First-principles data

crystal  system  method  remark  interaction energy at a separation of 1.8 Å [eV]  interaction energy at a separation of 2 Å [eV]  interaction energy at a separation of 2.2 Å [eV]  interaction energy at a separation of 2.4 Å [eV]  interaction energy at a separation of 2.6 Å [eV]  interaction energy at a separation of 2.8 Å [eV]
Ne + Cd system (two neutral atoms in free space)  lowest electronic state found, relative to the separated-atom limit  scalar-relativistic Hartree-Fock  not checked against measurements  3.273  1.731  0.984  0.585  0.356  0.219